Calculated properties

At the hybrid DFT (HSE06) level, a Ga dangling bond (backed by three N) with added NH2 near the interface of SiO2 on the polar faces of Al0.25Ga0.75N (0.6 Å into the Al0.25Ga0.75N from interface 1, the metal face, (0001), of Al0.25Ga0.75N against SiO2) (remark: one site in one model; a metastable level; a lower structure may be missing; the passivant also bonds to other atoms; its depth differs with its charge; this method missed its lab check) shows a thermodynamic charge-state transition energy (+2/+1) from the valence band top of Al0.25Ga0.75N of 0.95 eV and a thermodynamic charge-state transition energy (+1/0) from the valence band top of Al0.25Ga0.75N of 0.35 eV. According to HISS, near-interface V_N, Si3N4 on the polar faces of Al0.25Ga0.75N (5.0 Å into the amorphous Si3N4 from interface 1, the metal face, (0001), of Al0.25Ga0.75N against Si3N4, at a site bonded to 3 Si) (remark: one site in one model; a metastable level in HSE06; includes a wider rearrangement of the stack; the carrier is trapped on other atoms nearby; its rebonding leaves an atom further out short of a bond; the same calculation in HSE06 missed its lab check) has a thermodynamic charge-state transition energy (+3/+2) from the valence band top of Al0.25Ga0.75N of 1.44 eV.